Computed values

HSE06 predicts that Ba2BiSbO6 (space group C2/m) has a computed widest gap near the Fermi level of 2.856 eV and a computed gap between filled and empty levels of 2.856 eV.

optB88-vdW gives a (010) film of KCNS (about 13 Å thick, with Te for the outermost S) an electron affinity of 2.09 eV.

r²SCAN gives F substituting for S (next to 3 Cr) in SrCuCrS3 (space group P21/m) (8.33% F) a net spin moment of the cell of 13 μB and a largest spin moment on one atom of 3.207 μB.

HSE06 gives a neutral Sc vacancy in ScInGaN3 (space group C2/m) (24-atom cell, from the pure elements) (remark: doubtful: it includes the strain energy of another functional's geometry) a formation energy of 9.87 eV.